Au2 Ba4 O1 S7 Sr1 (space group Cm), +3% biaxial strain parallel to (100); DFT-HSE06; average volume per atom: 27.4 Å³/atom